With r2SCAN, we obtain for L12 PdCu$_3$ (space group #221) (-1% uniaxial deformation along [111]) an electronic density of states near the Fermi level (within about 0.2 eV) of 0.354 states/eV per atom, an average v$_F$ of 7.324 10⁵ m/s, a strain-induced change in total energy of 0.779 meV atom⁻¹ and a uniaxial stress (+ tensile, − compressive) of -2.018 GPa.

Calculations on Ti2I5Br (space group Amm2) with HSE06+D3 yield a calculated band gap E$_g$ of 1.5 eV.